Computed values

Calculations on kagome iron monostannide with DFT (r2SCAN) yield a shear modulus of 52 GPa and a modulus of elasticity of 133 GPa. Calculations on nickel ferrite (NiFe2O4) [No. 51] with r2SCAN+U yield a shear modulus of 71 GPa and a modulus of elasticity of 189 GPa. In experiments on NiFe2O4 (Fd-3m), the Young's modulus is 180 GPa. In experiments on NiFe2O4 (trevorite, Fd-3m), the shear modulus is 71.3 GPa (ultrasonic). Calculations on Bi2Ge2O7 [Fd-3m] with SCAN yield a shear modulus of 86 GPa and a modulus of elasticity of 225 GPa. Calculations on Y4InN5 [No. 87] with DFT (r2SCAN) yield a shear modulus of 110 GPa and a modulus of elasticity of 271 GPa.